Computed values

Calculations on an O atom (bonded to 2 Ga and 1 Zn; 2.67 Å from the defect) at an O vacancy holding one H (charge -1; as H on metal; the missing O was bonded to 1 Ga and 2 Zn; nearest metals Ga at 1.6 Å, Zn at 2.4 Å, Zn at 2.8 Å, Zn at 3.3 Å and Ga at 3.3 Å) in amorphous InGaZnO4 of low density (5.53 g/cm³) with HSE06 on r2SCAN geometries (remark: such values missed their lab check; a learned potential made the glass; metals trap two of the electrons, and in HSE06 such forms are almost never as stable as charge +1) yield a ¹⁷O quadrupolar coupling constant C_Q of 5.11 MHz.